DFT results

According to DFT (r2SCAN), the neutral v<sub>Ag</sub> defect in Ag1 Cu1 Ge1 Hg1 Te4 in I-4 (pure-element reservoirs, 32-atom supercell) has a formation energy E<sub>f</sub> of 0.47 eV.

At the hybrid DFT (HSE06) level, a neutral S vacancy (site 1 of 6) in Cd2Zn5S6Se in R3m (42-atom cell, from the pure elements) (remark: doubtful: it includes the strain energy of another functional's geometry) shows a formation energy E<sub>f</sub> of 3.98 eV.

According to OFR2, the neutral Sc<sub>Pt</sub> defect in Au1 Pt2 Sc3 in P4/mmm (pure-element reservoirs, 24-atom supercell) (remark: doubtful: it includes the strain energy of another functional's geometry) has a formation energy E<sub>f</sub> of 2.60 eV.

At the PET-OMat-S (machine-learned potential) level, a neutral As-on-Sb antisite (site 1 of 4) in Al8As3Sb5 in Pm (64-atom cell, from the pure elements) shows a formation energy E<sub>f</sub> of -0.64 eV.